First-principles data

Compound, Symmetry, Theory, Remark, Result
orthorhombic SiP, -, r2SCAN+rVV10 and r2SCAN, signs depend on the cell's orientation, piezoelectric strain tensor component d15 1.4 pC/N; piezoelectric strain tensor component d24 1.0 pC/N; piezoelectric strain tensor component d31 0.0 pC/N; piezoelectric strain tensor component d32 -0.2 pC/N; piezoelectric strain tensor component d33 1.3 pC/N
V4O13As2, "P1, #1", r2SCAN and HSE06, signs depend on the cell's orientation, piezoelectric strain tensor component d11 -2.6 pC/N; piezoelectric strain tensor component d12 1.9 pC/N; piezoelectric strain tensor component d13 1.6 pC/N; piezoelectric strain tensor component d14 -4.6 pC/N; piezoelectric strain tensor component d15 1.0 pC/N; piezoelectric strain tensor component d16 4.0 pC/N